Computed values

r²SCAN predicts that S_C at the Si-core 30° Shockley partial in the basal plane of SiC (P6_3mc) (4H polytype, Burgers vector 1/3⟨1-100⟩, line along ⟨11-20⟩, glide plane (0001), core structure: glide set, with its core atoms paired along the line, one defect per 12.3 Å of line) has a nearest-neighbor distance of S in bulk, q = +2 of 2.18 Å and a Löwdin charge of S in the bulk, charge state +2 of 0.00 e.
PBEsol predicts that interstitial S at the 1/2⟨111⟩ edge dislocation in W (Im-3m) (Burgers vector 1/2⟨111⟩, line along ⟨112⟩, glide plane (110), one defect per 7.7 Å of line) has a bulk value of the shortest S bond length of 2.12 Å and a Löwdin charge of S in the bulk of 0.38 e.
PBEsol predicts that S_Al at the 1/2⟨110⟩ edge dislocation in Al (Fm-3m) (b = 1/2⟨110⟩, line direction ⟨112⟩, slip plane (111), defect spacing of 9.8 Å along the line) has a bulk value of the shortest S bond length of 2.41 Å and a Löwdin charge of S in the bulk of -0.08 e.